CsAsSTe [R3m] by HSE06 -> calculated minimum direct energy gap 2.021 eV, directionally averaged hole effective mass (harmonic mean) 0.504 mₑ
Cr2 Ni3 P3 Pd1 [Amm2] by PBEsol+DMFT -> largest local d moment surviving at long times in the paramagnet 2.151 μ_B, largest instantaneous d-electron local moment 2.807 μ_B
As2 Bi1 Sc6 Se3 [C2/m] by PET-OMat-S (machine-learned potential) (remark: without LO-TO splitting) -> ω_max(Γ) 276 cm⁻¹
NiAs-type NbS [P63/mmc], +3% biaxial strain in the (10-10) plane, other dimensions held by vdW-DF3-opt1 (remark: without LO-TO splitting) -> ω_max(Γ) 342 cm⁻¹
Sr3CuAg2As3 [R32] by PBEsol -> speed of sound (longitudinal, polycrystalline) 4.175 km/s, shear sound speed (polycrystalline) 2.383 km/s, ΘD (elastic) 274.8 K
LuAl2N3 [Imm2] by r2SCAN -> cell volume per atom 12.2 Å³/atom
SrPdCuGe2 [I-4m2] by PBEsol -> cell volume per atom 18.8 Å³/atom
Al1 Lu1 Sn1 [P-6m2] by r2SCAN -> min. optical phonon freq. at Γ (imag. as negative) 80.72 cm⁻¹